Compound, Space group, System, Theory, Result
tin sesquiselenide (Sn₂Se₃), Pnma, -, r2SCAN+rVV10, bulk modulus 28 GPa
CaZrSe₂(10-14) surface, R-3m, -, DFT (r2SCAN), surface energy 0.45 J/m²
Mn2Ti3GeO12, C2/m, -, r2SCAN+U, volume 9.9 Å³ per atom
tantalum diantimonide (TaSb₂), C2/m, -, r2SCAN+rVV10, volume 22.5 Å³ per atom
chalcopyrite BeSiN2, I-42d, -, a fit to the RPA's screening (on r2SCAN's bands), inverse range of the screening 1.49 Å⁻¹
Li2Cu, P6/mmm, -, DFT (r2SCAN), formation energy 0.04 eV per atom
K₂MgSb, P4/nmm, -, DFT (PBEsol), formation energy -0.41 eV per atom
BaZr2CoNiBiSb2, P3m1, -, DFT (r2SCAN), net magnetic moment 0.00 μB per atom
Sn(TeO₃)₂, P2₁/c, gap: G0W0, G0W0 from r2SCAN, "theoretical least direct gap by G0W0, before the exciton 5.75 eV"
K5InSe4, P21/c, -, r2SCAN+rVV10, formation energy -1.25 eV per atom
Li₂SrSiTe₄, Pnma, -, r2SCAN+rVV10, density 3.97 g/cm³; energy above competing phases 64 meV/atom; cohesive energy 3.43 eV/atom
LiPtAl₂(221) surface, Fm-3m, -, DFT (PBEsol), work function 3.82 eV